compound; symmetry; case; theory; remark; surface energy [J/m²]; measured
(0 1 0) SnHfS₃ surface; Pnma; 3.7 Å film; DFT (LDA); doubtful: it includes the strain energy of another functional's geometry; 0.58; -
HfZrO₄ (HZO); Pc; (0 1 0) surface plane, 10.1 Å film; DFT (LDA); -; 2.23; -
(112̄0) VSiC₂ surface; P3m1; 6.3 Å film; DFT-PBE; -; 2.17; -
Lu2S3; R-3c; (0001) surface, 12.0 Å film; AM05; doubtful: it includes the strain energy of another functional's geometry; 0.20; -
(1 0 0) AgCu₂Al₃ surface; C2; 4.5 Å film; DFT-PBEsol; -; 0.80; -
(101̄0) hcp strontium surface; P6₃/mmc; 10.8 Å film; DFT-PBEsol; -; 0.40; -
(112̄0) SnGe₂S₃ surface; P3m1; 7.7 Å film; DFT-PBEsol; -; 0.25; -
(0001) hcp cadmium surface; -; 22.6 Å film; DFT-PBE; doubtful: it includes the strain energy of another functional's geometry; 0.20; Cd (phase not stated): mean surface energy 0.67 J/m² (573 K)
(1 0 0) rutile vanadium dioxide surface; -; 9.2 Å film; DFT-PBEsol; doubtful: it includes the strain energy of another functional's geometry; 0.82; -
(112̄0) AlVC₂ surface; R3m; 6.5 Å film; PET-MAD-S 1.6+D3(BJ) (machine-learned potential); -; 2.26; -
(0 1 0) NaLaAg₂Zn₂ surface; Cm; 4.7 Å film; DFT-PBE; doubtful: it includes the strain energy of another functional's geometry; 0.93; -
B20 MnSi; P213; (001) surface, 6.8 Å film; PET-OMat-S (machine-learned potential); -; 2.06; -
Pt2Si; P-62m; (10-10) surface, 22.5 Å film; r2SCAN+rVV10; doubtful: it includes the strain energy of another functional's geometry; 1.86; -
(1 0 0) Sr₄CuCoN₄ surface; C2/m; 6.2 Å film; DFT-PBE; doubtful: it includes the strain energy of another functional's geometry; 0.69; -
(1 1 0) LiAg₂Ga surface; Fm3̄m; 6.6 Å film; PET-MAD-S 1.6 (machine-learned potential); -; 0.82; -
(112̄0) WSiC₂ surface; P3m1; 7.7 Å film; DFT-PBE; doubtful: it includes the strain energy of another functional's geometry; 2.10; -
(112̄0) B₂AlP₂As surface; P3m1; 3.5 Å film; PET-OMat-S (machine-learned potential); -; 0.66; -
(112̄0) ilmenite magnesium metastannate surface; -; 10.7 Å film; DFT-PBE; -; 1.42; -
NiO (nickel oxide); P4₂/mmc; (1 0 1) surface plane, 4.9 Å film; RPBE; -; 0.82; -
(1 0 0) FeCoB₂ surface; Pmn2₁; 9.0 Å film; DFT-PBEsol; doubtful: it includes the strain energy of another functional's geometry; 3.43; -
(0 0 1) YSc₄N₅ surface; I4/m; 6.8 Å film; DFT (LDA); doubtful: it includes the strain energy of another functional's geometry; 1.45; -
(0 1 0) TiTaSi₄ surface; Amm2; 5.3 Å film; DFT-PBEsol; -; 2.16; -
(112̄0) PbSiGe₂ surface; P3m1; 4.2 Å film; PET-OMat-S (machine-learned potential); -; 0.55; -
(1 0 0) theta-alumina surface; -; 17.4 Å film; MACE-MPA-0 (machine-learned potential); -; 0.63; Al2O3 (phase not stated): mean surface energy 0.905 J/m² (face)